Computed values

crystal & symmetry & method & remark & energy of mixing ΔE$_{mix}$ (reference states: AgAlO$_2$ and AuAlO$_2$, both in space group P63/mmc) [meV atom⁻¹] \\
\hline
Al$_4$Au$_3$AgO$_8$ & Imm2, no. 44 & AM05 & doubtful: it includes the strain energy of another functional's geometry & -6.262 \\
Al$_2$AuAgO$_4$ & C2/m, no. 12 & revTPSS & doubtful: it includes the strain energy of another functional's geometry & -14.98 \\